First-principles data

With PBEsol on rescaled r²SCAN geometries, we obtain for a free-standing (111) nanofilm (thickness 1.82 nm) of cubic molybdenum in Im-3m (20-atomic-layer-thick film) a density of states at the Fermi level of 0.547 states/(eV atom).
With harmonic transition-state theory on rev-vdW-DF2, we obtain for SiH3SiH2SiH2* → SiH3SiH2* + SiH2* over the Si-terminated (011) facet of RhSi (MnP-type structure, b < a < c) (remark: this method missed its lab check on barriers; the saddle has no imaginary mode on a rigid slab) a log₁₀ of the forward rate constant k_f (s⁻¹) at 200 °C of 7.6, a log₁₀ of the forward rate constant k_f (s⁻¹) at 300 °C of 8.6 and a log₁₀ of the forward rate constant k_f (s⁻¹) at 400 °C of 9.3.
With HSE06//r²SCAN+rVV10, we obtain for the (-111) surface of monoclinic HfO2, bare at first, after ligand exchange of 6.9 O per nm² at a ratio of 2 Br per O (1.31 nm² supercell) (remark: a rebuilt layer, which a real surface needn't reach) a modification-induced vacuum level shift, measured against the potential deep inside the slab of 2.13 eV.
With detailed balance with unit sticking on r²SCAN+rVV10//rev-vdW-DF2, we obtain for O2 on Co/Si-terminated CoSi2(110) (remark: the same calculation in rev-vdW-DF2 missed its lab check on binding energies) a lg(k_des/s⁻¹) at T = 200 °C of -16.3, a lg(k_des/s⁻¹) at T = 300 °C of -10.7 and a lg(k_des/s⁻¹) at T = 400 °C of -6.7.
Calculations on an isolated system of one neutral silver atom and one neutral tantalum atom (lowest state found, referenced to the free atoms) with scalar-relativistic LDA (remark: not checked against measurements) yield an interatomic potential energy U(r) at r = 0.4 Å of 7689.3 eV, an interatomic potential energy U(r) at r = 0.45 Å of 5311.6 eV, an interatomic potential energy U(r) at r = 0.5 Å of 3743.8 eV, an interatomic potential energy U(r) at r = 0.6 Å of 2008.6 eV, an interatomic potential energy U(r) at r = 0.7 Å of 1144.5 eV and an interatomic potential energy U(r) at r = 0.8 Å of 665.1 eV.
Calculations on tetragonal tantalum phosphide in I41md with RPBE on rescaled r²SCAN geometries (remark: not checked against measurements) yield a bulk ballistic G/A along [100] (T = 300 K) of 0.0504 ×10¹⁵ S/m².
With optB88-vdW//r²SCAN+rVV10, we obtain for the reaction toluidine → C7H8N* + H* (by N-H scission, opening one of the surface's Si-N bonds; toluidine = p-toluidine) on a-Si3N4 with 4.3 NH2/nm² and 4.3 NH/nm² (surface cell area 1.16 nm²) (remark: r2SCAN+rVV10 missed its lab check on barriers; its edge-sharing tetrahedra may be unusually reactive; one patch of a glass that a learned potential made; the slab has a lower form) a transition-state energy relative to the adsorbed state of 1.55 eV and a transition-state energy relative to the separated reactants of 0.56 eV.
Calculations on CH2N(C)CH2 on Ni-terminated δ-Ni2Si(100), indexed with b < a < c with rev-vdW-DF2 (remark: this method missed its lab check) yield an energy of formation from CH4(g), NH3(g) and H2(g) of 4.50 eV.
With r2SCAN meta-GGA, we obtain for a lithium–sulfur defect pair (Li_Zn–S_O) in wurtzite zinc oxide (q = -1) (remark: such values missed their lab check, which had only other elements) an initial-state chemical shift of the Zn 2p binding energy with respect to the defect-free host, averaged over 3 atoms located 2.9 Å from the center of the defect of 0.00 eV, an initial-state Zn 2p core-level shift ΔE_B with respect to the perfect crystal for the atom at 3.0 Å from the defect centre of -0.47 eV, an initial-state chemical shift of the Zn 2p binding energy with respect to the defect-free host, averaged over 4 atoms located 3.2 Å from the center of the defect of -0.47 eV, an initial-state chemical shift of the Zn 2p binding energy with respect to the defect-free host, averaged over 2 atoms located 3.6 Å from the center of the defect of -0.49 eV and an initial-state chemical shift of the Zn 2p binding energy with respect to the defect-free host, averaged over 2 atoms located 3.9 Å from the center of the defect of -0.46 eV.
With DFT-LDA, we obtain for perovskite SrTiO3 with 4 Ca for Sr in 8 formula units (one quasi-random cell, (110) film at -2% biaxial strain, space group Pm, pseudocubic axes a ≤ b, single domain at 0 K and fixed strain) (remark: the same calculation in r2SCAN+rVV10 missed its lab check; the perovskite cell's tilts and polarity may come from its cation order; for one orientation of the dopants; the cell is polar, so this may be a frozen ferroelectric's response; omits the quantum motion that keeps real SrTiO3 non-polar) an average total (electronic + ionic) dielectric constant of 91.8, a static out-of-plane permittivity of 110, a static dielectric tensor component ε_aa of 156, a static permittivity in the b direction of 50.2 and a c-axis static dielectric constant of 68.9.
Calculations on a surface Ru atom (bonded to 6 Al and 4 Ru, and to 2 C of the adsorbate; 0.2 Å above the adsorbate-free surface's top heavy atom; one of 2 alike) beside intact adsorbed hexafluorobutadiene on clean (110)-oriented RuAl surface (areal coverage of 1.00 per square nanometer) with PBEsol ΔSCF on r²SCAN+rVV10 geometries (remark: its lab check passed, but had no case like this; at best metastable, as a reacted form is lower) yield a Ru 3d5/2 binding energy shift relative to the substrate peak of 0.40 eV.
Calculations on the SiH(OH)⁺ + OH⁻ channel in the electron-impact ion-pair dissociation of gas-phase SiH(OH)2 with ωB97M-V//ωB97X-D3(BJ) (remark: not checked against measurements) yield a thermodynamic threshold energy at 0 K of 10.80 eV.